Computed values

[r²SCAN] m-hafnium dioxide, N_{O}–Li_{i} center, energetically preferred configuration in each charge state (remark: the pair may not be bound; not checked against measurements): (+3/+2) triple donor level above the valence band = 0.72 eV, pressure derivative of the (+3/+2) level position above the valence-band maximum = 8 meV/GPa, linear pressure coefficient of E_CBM − ε(+3/+2) = -3 meV/GPa
[LAK ΔSCF on r²SCAN geometries] amorphous indium gallium zinc oxide with an atomic ratio of In:Ga:Zn = 1:1:2, O atom (neighbours Ga at 1.83 Å (which has 4 O), Ga at 1.84 Å (4 O), In at 2.32 Å (5 O); 2.65 Å from the defect) at interstitial H (charge -1; as H on metal; nearest metals Zn at 1.7 Å, In at 1.9 Å, Zn at 3.2 Å, Ga at 3.3 Å and Ga at 3.3 Å) (remark: not checked against measurements; a learned potential made the glass; usually not the lowest form at this charge; without the cell's charged background, about 0.2 eV higher per unit of positive charge): O 1s chemical shift in binding energy, referenced to the average of all O sites in the defect-free film = 0.19 eV